Task: estimate the r2SCAN result for a neutral Ti-on-Pd antisite defect (Ti_Pd) in tetragonal Ti5Pd (P4/mmm) (24-atom cell, Ti-rich).
Answer: formation enthalpy 1.14 eV

Q: What does MACE-MPA-0 (machine-learned potential) give for a neutral Ni-on-Pt antisite defect (Ni_Pt) (next to 1 Ge, 4 Ni, 4 Pt and 4 Si) in tetragonal ordered PtNiGe0.5Si0.5 (P4mm) (24-atom cell, from the pure elements)?
A: The formation enthalpy is 0.48 eV.

Task: estimate the HSE06 result for a neutral C vacancy in RbTlC2O6 (R-3) (30-atom cell, from the pure elements).
Answer: formation enthalpy 6.31 eV

Q: What does optB88-vdW give for a neutral Y monovacancy (V_Y) in tetragonal YAlGe (I4/mmm) (30-atom cell, from the pure elements) (remark: doubtful: it includes the strain energy of another functional's geometry)?
A: The formation enthalpy is 2.59 eV.

Task: estimate the MACE-MPA-0 (machine-learned potential) result for a neutral Ga-on-Ge antisite defect (Ga_Ge) in hexagonal CaRh3GaGe (P-6m2) (36-atom cell, from the pure elements).
Answer: formation enthalpy 0.17 eV

Q: What does SevenNet-0 (machine-learned potential) give for a neutral Zr vacancy in ZrMoS2Te2 (P3m1) (24-atom cell, from the pure elements) (remark: doubtful: it includes the strain energy of another functional's geometry)?
A: The formation enthalpy is 3.39 eV.

Task: estimate the rev-vdW-DF2 result for a neutral S monovacancy (V_S) (site 1 of 3) in triclinic Sb2SSeTe (P1) (30-atom cell, from the pure elements) (remark: doubtful: it includes the strain energy of another functional's geometry).
Answer: formation enthalpy 1.53 eV

Q: What does r2SCAN give for a neutral Pt-on-Ga antisite defect (Pt_Ga) (site 2 of 3) in tetragonal Sr2Rh3PtGa4 (P-4m2) (30-atom cell, from the pure elements)?
A: The formation enthalpy is 0.78 eV.